DFT results

crystal & symmetry & theory & result \\
\hline
scandium titanium vanadium oxide Sc$_{2}$TiVO$_{6}$ & R3 & r2SCAN+U & compression modulus 188 GPa \\
Zr$_{3}$CoGa$_{5}$ intermetallic & P$\bar{6}$2m & r2SCAN meta-GGA & per-atom electron population of the occupied Ga(4p) states 2.3; occupied Ga 4p band center relative to the Fermi level -3.72 eV \\
AgTiTeO$_{6}$ & C2/c & r2SCAN meta-GGA & AFM–PM transition temperature T$_{N}$ 30 K; mean-field estimate of the ordering temperature 82 K; Weiss temperature θ$_{W}$ -97 K; width of the magnon spectrum 46 meV; max. magnon speed 42 km/s; lowest spin-wave speed c$_{min}$ 7.6 km/s \\
V$_{3}$CrCo$_{12}$ intermetallic & P4/mmm & r2SCAN meta-GGA & total magnetic moment per atom 0.4 μB per atom \\
calcium manganese germanide CaMn$_{3}$Ge$_{2}$ & P6$_{3}$/mmc & r2SCAN meta-GGA & unscreened plasma energy of the conduction electrons 3.38 eV; minimum Drude plasma frequency over polarization directions 3.25 eV; ħω of the lowest plasmon 14.82 eV; absorptance averaged over the solar spectrum in the opaque limit 54 %; daylight transmittance of a 10 nm film 32 %; width of the hyperbolic region 0.00 eV \\
RbCeTeCl$_{2}$ & Cmcm & r2SCAN+rVV10 & total magnetic moment per atom 0.0 μB per atom \\
Sc$_{4}$Sb$_{2}$TeSe & P2/m & r2SCAN meta-GGA & mean imaginary dielectric constant ε₂ due to interband transitions at wavelengths of 800 to 2500 nm 5.7 \\
hafnium titanium aluminum nitride Hf$_{2}$TiAlN & P4/mmm & r2SCAN meta-GGA & average Bader charge of Hf 1.10 e; average Bader charge of Ti 1.01 e; average Bader charge of Al -1.13 e; average Bader charge of N -2.08 e \\
Sm$_{3}$OSF$_{5}$ & Pm & r2SCAN meta-GGA & electron DOS mass m$_{de}$ 0.76 m_e; conduction band effective density of states N$_{c}$ at 300 K 1.7e+19 per cm³; gap to the next-higher conduction band 0.81 eV; hole mass 3.4 m_e; hole density-of-states effective mass 5.5 m_e; effective valence band density of states (300 K) 3.3e+20 per cm³ \\
BiCuSF$_{2}$ & Cmcm & r2SCAN meta-GGA & D$_{calc}$ 6.43 g cm⁻³ \\
potassium promethium yttrium telluride K$_{3}$PmY$_{2}$Te$_{6}$ & C2/m & r2SCAN+rVV10 & hole eff. mass (b direction) 0.39 m_e; a-axis hole mass m$_{h}$,a 0.39 m_e; hole effective mass perpendicular to the ab plane 2.2 m_e \\
cesium hydrogen selenide & P2$_{1}$/m & r2SCAN+rVV10 & electron band mass 0.42 m_e \\
NaAsTeO5 & P-1 & r2SCAN meta-GGA & per-atom electron population of the occupied As(4s) states 0.5; arsenic 4s band centre (filled states only, valence band top at zero) -8.59 eV; per-atom electron population of the occupied As(4p) states 1.2; arsenic 4p band centre (filled states only, valence band top at zero) -4.85 eV; per-atom electron population of the occupied Te(5s) states 1.5; tellurium 5s band centre (filled states only, valence band top at zero) -8.36 eV \\
niobium phosphide Nb$_{7}$P$_{4}$ & C2/m & r2SCAN meta-GGA & resistivity–mean free path product along the worst axis 24.5 ×10⁻¹⁶ Ω m² \\
IrZn2Al & I4/mmm & r2SCAN meta-GGA & magnitude of the Al quadrupole coupling constant 12.9 MHz; maximum aluminum nuclear quadrupole resonance (NQR) frequency 3.86 MHz \\
cesium cerium fluoride CsCeF$_{5}$ & Immm & r2SCAN meta-GGA & per-atom electron population of the occupied F(2p) states 5.5; fluorine 2p band centre (filled states only, valence band top at zero) -1.11 eV \\
potassium sodium chloride K$_{5}$NaCl$_{6}$ & C2/m & r2SCAN+rVV10 & hole mass 2° off [101] 3.7 m_e; hole eff. mass (b direction) 3.9 m_e; hole mass 2° off [10$\bar{1}$] 4.0 m_e \\
CaCe$_{2}$S$_{2}$F$_{4}$ & I4/mmm & r2SCAN meta-GGA & average Bader volume of Ca 11.5 Å^3; average Bader volume of Ce 17.9 Å^3; average Bader volume of S 25.2 Å^3; average Bader volume of F 13.4 Å^3 \\
spinel cadmium chromium sulfide & - & r2SCAN meta-GGA & linear pressure coefficient of E$_{g}$ -30.3 meV/GPa; computed band-gap deformation potential dE_g/d ln V 2.71 eV; computed direct-gap volume deformation potential a$_{V}$ 2.61 eV; d(log moment)/d(log volume) 0.38; bulk modulus under hydrostatic loading 89.4 GPa \\
cesium potassium manganese chloride Cs$_{2}$KMn$_{2}$Cl$_{7}$ & I4/mmm & r2SCAN+U+rVV10 & electron band mass 2.60 m_e \\
HfPdAl2 & Cmcm & r2SCAN meta-GGA & V/N 17 Å3/atom \\
CuZn$_{5}$ intermetallic & Amm2 & r2SCAN meta-GGA & V/N 13 Å3/atom \\
ZnTeO4 & Pbcn & r2SCAN meta-GGA & r2SCAN-calculated gap in the absence of spin-orbit effects 1.27 eV \\
K2YbP4O12 & I-4 & HSE06 hybrid DFT & computed direct gap E$_{g}$^dir 2.46 eV; computed band gap with SOC 1.83 eV; computed smallest same-k valence-to-conduction gap with SOC 1.83 eV \\
K2Fe(SO4)F3 & Pbcn & r2SCAN+U & splitting between the top valence band and the next same-spin band 0.00 eV \\
Tl$_{2}$TeCl$_{6}$ & Fm$\bar{3}$m & r2SCAN+rVV10 & compression modulus 23 GPa \\
Sr4AuIn & C2/c & r2SCAN meta-GGA & formation energy from the elements -0.5 eV per atom \\
Ti$_{8}$Al$_{3}$ intermetallic & C2/m & r2SCAN meta-GGA & elastic constant C$_{11}$ 185 GPa; elastic constant C$_{12}$ 91.0 GPa; elastic constant C$_{13}$ 51.3 GPa; elastic constant C$_{22}$ 159 GPa; elastic constant C$_{23}$ 93.4 GPa; elastic constant C$_{33}$ 185 GPa \\
Ca$_{2}$ZnSn$_{3}$ intermetallic & P6$_{3}$/mmc & r2SCAN meta-GGA & reflectance at 450 nm 59 %; reflectance at 550 nm 59 %; reflectance at 633 nm 56 %; reflectance at 650 nm 54 % \\
CaLaMgIn intermetallic & F$\bar{4}$3m & r2SCAN meta-GGA & V/N 30 Å3/atom \\
Rb3BO3 & P21/c & r2SCAN meta-GGA & effective mass of electrons at an angle of 12° to the crystallographic a axis 0.46 m_e; effective electron mass m*$_{e}$ (⊥ to that direction) 0.49 m_e \\
copper manganese bromide Cu$_{2}$MnBr$_{4}$ & I$\bar{4}$2m & r2SCAN+U+rVV10 & m$_{h}$* (ab plane) 1.7 m_e; hole mass parallel to the c-axis 2.8 m_e \\